DFT results

Within PBEsol on HSE06 geometries, a vacancy of O next to a vacancy of O in hexagonal La2O3 (P-3m1) (charge +1, spin 1/2, on the O site with 6 La at a mean 2.73 Å and the O site with 4 La at a mean 2.39 Å, about Cs symmetry, nucleus: La with 5 O at 2.32 to 2.77 Å, 4.09 Å from the atom with the most spin, mean of 2 alike) (remark: hardly checked against measurements for such a metal; the orbital term is left out, and may be large; the isotropic part lacks core polarization) is found to have an isotropic ¹³⁹La hyperfine coupling a of 9.16 MHz and an axial ¹³⁹La hyperfine coupling b (A∥ = a + 2b) of 21.0 MHz.